Task: estimate the GGA-PBEsol result for the band of the O-H stretch of hydrogen-bonded OH bonded to two Al (one mode per cell) at the reacting site after the step O-H* + RuCp2 → O-Ru(C5H5)* + CpH on hydroxylated α-Al2O3(0001), with 15.3 bridging OH per nm² (1.4 nm² cell) (remark: not checked against measurements; the product may have lower forms; rough, from few k-points).
Answer: infrared intensity (per cell, summed over both in-plane directions) 750 km/mol

Q: What does optB88-vdW//rev-vdW-DF2 give for the reaction NiCp(NO)* → Ni(NO)* + (Cp)* on Ni(111) (remark: this method puts whole depositions too far uphill; a ligand is bound by another atom than usual)?
A: The reaction energy (each species adsorbed separately) is -0.01 eV.

Task: estimate the DD-r2SCAN result for calcium replacing tin in rutile SnO$_2$ (space group P4$_2$/mnm, no. 136) (minimum-energy configuration at every charge state) (remark: the supercell may bias an open shell's anisotropy; not checked against measurements).
Answer: slope of the formation energy with tensile biaxial strain in the (001) plane (charge 0) -222 meV/% and slope of the formation energy with tensile strain under uniaxial stress along [100] (charge 0) -44 meV/%

Task: estimate the rev-vdW-DF2 result for dissociation of adsorbed Ti(CH$_3$)Cl$_3$ into Ti(CH$_3$)Cl$_2$* and Cl* on Al-terminated Al$_3$Ti(110) bearing 3.6 CH$_3$CH(CH$_2$)CH$_3$ per nm² (A = 1.4 nm²) (remark: this method missed its lab check on clean surfaces' barriers; the barrier may be too high, as the path starts above the reactants' lowest state; DFT didn't follow the whole path).
Answer: activation barrier from the adsorbed reactant 1.03 eV and energy of the transition state relative to the gas-phase reactant 0.48 eV

Q: What does HSE06 on r2SCAN geometries give for a Zn atom (bonded to 4 O; to 5 O without the defect; 3.62 Å from the defect) at an O vacancy (charge +2; the missing O was bonded to 2 In and 1 Zn; nearest metals In at 1.7 Å, In at 2.4 Å, Zn at 2.8 Å, Ga at 3.1 Å and Zn at 3.5 Å) in amorphous indium gallium zinc oxide with an atomic ratio of In:Ga:Zn = 2:1:2 (remark: such values missed their lab check; a learned potential made the glass)?
A: The quadrupole coupling C_Q of ⁶⁷Zn is -22.2 MHz.

Task: estimate the RPBE//rev-vdW-DF2 result for I adatom on Si-precovered (13.7 per nm²), Si-terminated NbSi$_2$(10$\bar{1}$2) (A = 1.53 nm²) (remark: the same calculation in rev-vdW-DF2 missed its lab check on clean surfaces; the surface itself rearranges; the layer has a lower arrangement that the search missed).
Answer: adsorption energy (negative if bound) -2.24 eV and change in adsorption energy from the clean surface (positive if weaker) 0.01 eV

Q: What does HISS give for Al on Si's site next to a vacancy of Si in 4H-SiC (space group P63mc) (on the hexagonal site of Si and the quasi-cubic site of Si, net spin 3 μB at charge -2 and 2 μB at charge -3) (remark: the spin is unsure; the pair isn't bound at some charges; from an extrapolated curve; such barriers missed their lab check, and real ones can be far lower)?
A: The classical capture barrier from the configuration-coordinate curves (electron capture at charge -2) is 0.02 eV.

Task: estimate the RPBE//rev-vdW-DF2 result for dissociation of adsorbed SiH$_2$I$_2$ into SiH$_2$I* and I* on Si-terminated TaSi$_2$(10$\bar{1}$2) bearing 7.9 CH$_3$ per nm² (A = 1.53 nm²) (remark: not checked against measurements; the surface itself rearranges; an adsorbed state may be short-lived; it may split as it lands; the layer rearranges into a higher form than its reference, and a lower one may exist; the layer has a lower arrangement that the search missed).
Answer: reaction energy (each species adsorbed separately) 0.75 eV

Task: estimate the optB86b-vdW on r2SCAN geometries result for Os on Si's site in RhSi (space group Pnma) (rich limits set by the pure elements or spontaneous vacancies, ignoring other compounds) (remark: not checked against measurements).
Answer: solution energy (Rh-rich, Os from bulk Os) 2.71 eV and solution energy (Si-rich, Os from bulk Os) 4.28 eV

Task: estimate the RPBE on r2SCAN geometries result for an extra Ge atom in amorphous Hf41Si11N48 (relaxed from the largest voids, mean over sites) (remark: the same calculation in r2SCAN missed its lab check; a learned potential made the glass; single hops understate the barrier to diffusion).
Answer: barrier of the easiest single hop 0.83 eV and solution energy at the easiest hop's saddle (against bulk Ge) 1.84 eV

Task: estimate the RPBE//r2SCAN+rVV10 result for the etch step (*Ge)(*GeH)GeF2 + HF(g) + HF(g) → (*Ge)GeF3 + *GeH2 + HF(g) (HF breaking the Ge-Ge chain bond, with a second HF as the proton's relay; once the site has reacted with 1 HF) on Ge(110) with a monolayer of H (one on each outermost Ge atom) (in-plane cell area of 1.36 nm²) (remark: not checked against measurements).
Answer: co-adsorption energy of both molecules before reaction (negative if bound) -0.41 eV, reaction energy (from the separated reactants to the separated products) 0.84 eV, reaction energy (from the separated reactants to the separated products, at the best site found) 0.63 eV and reaction energy (from the separated reactants to the adsorbed products, before desorption) 0.65 eV

Task: estimate the r2SCAN on HSE06 geometries result for a pair made of boron replacing magnesium and sodium replacing magnesium in MgO (charge +1, spin 1/2, about C1 symmetry, nucleus: Mg with 6 O at 2.02 to 2.15 Å, 2.02 Å from the atom with the most spin).
Answer: net spin on the atom (in its Voronoi cell) -0.005 electrons

Q: What does r2SCAN with half a core hole give for an O atom (neighbours Zn at 1.84 Å (which has 4 O), Zn at 1.89 Å (4 O), In at 2.09 Å (6 O)) in amorphous indium gallium zinc oxide with an atomic ratio of In:Ga:Zn = 3:1:1 (quenched structure 5, no defects, broadening of 1 eV, energy axis shifted so the ZnO peak matches experiment) (remark: not checked against measurements; a learned potential made the glass)?
A: The peak cross-section of the O K-edge absorption (1st of 3 peaks) is 1.07 Mb, the peak cross-section of the O K-edge absorption (2nd of 3 peaks) is 1.10 Mb and the peak cross-section of the O K-edge absorption (3rd of 3 peaks) is 0.64 Mb.

Q: What does HSE06 on r2SCAN+rVV10 geometries give for γ-InSe (R3m) doped with Si on 3.12% of the In sites (5.3×10²⁰ cm⁻³) (bulk layered material, dopants in the neutral charge state, periodically repeated, on the site beside 3 Se and 1 In above the midplane of its layer (along z), pristine-host r2SCAN+rVV10 cell, 3m point symmetry, without SOC) (remark: not checked against measurements; another form is close in energy, and other methods may prefer it)?
A: The band velocity relative to the undoped band's (corrected for the array's band folding, at the Fermi surface) is 0.94, the spectral weight kept by the unfolded band (at the Fermi surface) is 94 %, the share of the band on Si (at the Fermi surface) is 2.3 % and the share of the band on the replaced atom before doping (at the Fermi surface) is 1.3 %.

Q: What does PBEsol ΔSCF on r2SCAN+rVV10 geometries give for a surface Ru atom (bonded to O and 9 Ru, and to N of the adsorbate; 1.1 Å below the adsorbate-free surface's top heavy atom; one of 2 alike) beside intact adsorbed NH on O-precovered Ru(0001) (0.25 ML, hcp sites, 2×2) (θ = 0.99 nm⁻²)?
A: The core-level Ru 3d5/2 binding energy (from the Fermi level, calibrated to one measured line) is 280.26 eV and the core-level Ru 3d5/2 binding-energy shift (relative to the substrate's own line) is 0.27 eV.

Task: estimate the r2SCAN on HSE06 geometries result for a pair made of germanium replacing aluminum and a nitrogen-site vacancy in AlN (charge -1, spin 1/2, about Cs symmetry, nucleus: Al with 3 N at 1.94 to 1.98 Å, with the most spin) (remark: this charge is never the stable one).
Answer: quadrupole coupling eQVzz/h of ²⁷Al 5.33 MHz and net spin on the atom (in its Voronoi cell) 0.201 electrons